We ran r²SCAN on CsRbCu2F8 [I-4, #82] and found that its hole effective mass mh* in the (001) plane is 39 m_0 and its hole effective mass along [001] is 29 m_0.

When KGaPH [P3m1, #156] is calculated with r²SCAN shifted to the HSE06 gap, the no(589 nm) is 2.75 and the real part of the refractive index for E ∥ c at 589 nm is 2.29.

When ZnVO3 [Cmcm] is calculated with HSE06, the computed VBM–CBM gap is 3.89 eV.

When Nb2MnFe [Fm-3m] is calculated with r²SCAN, the spectral reflectance R(λ) at 450 nm is 58 %, the spectral reflectance R(λ) at 550 nm is 63 %, the spectral reflectance R(λ) at 633 nm is 62 % and the spectral reflectance R(λ) at 650 nm is 61 %.

We ran r²SCAN + spin-orbit coupling on Sr2ZrO4 [Pbam, #55] and found that its r2SCAN gap with SOC is 4.07 eV.

When LaRhN3 [Cmmm, #65] is calculated with r²SCAN, the N 2p orbital occupancy per atom is 3.5 and the occupied N 2p band center relative to the Fermi level is -5.23 eV.

When Ti4RhPt3 [Pm, #6] is calculated with r²SCAN, the density of states at the Fermi energy including spin-orbit interaction is 0.56 per eV per atom and the cohesive energy Ec including the spin-orbit interaction is 5.86 eV per atom.

We ran r²SCAN on HfTiCN [R3m, #160] and found that its mean Hf Bader volume is 10.6 Å³, its mean Ti Bader volume is 8.1 Å³, its mean C Bader volume is 13.0 Å³ and its mean N Bader volume is 12.2 Å³.

When LaFeRuP2 [I-4m2, #119] is calculated with r²SCAN (remark: metallic, and in good metals electrons carry most of the heat), the B/G ratio is 1.65, the vl is 5.19 km s⁻¹, the transverse acoustic velocity is 3.00 km s⁻¹, the mean sound velocity vm is 3.33 km s⁻¹, the ΘD is 386 K and the glass limit of κ_lat is 0.94 W/m·K.

When CsRbIn2Cl8 [I-4] is calculated with r²SCAN + spin-orbit coupling, the SOC-induced valence-band spin splitting is 0.00 meV and the conduction-band spin splitting is 0.00 meV.

When K2PaNp2S6 [C2/m, #12] is calculated with r²SCAN+rVV10, the E_f is -1.92 eV per atom.

When CsVH2Br8 [P-1, #2] is calculated with r²SCAN+rVV10, the computed VBM–CBM gap is 0.61 eV.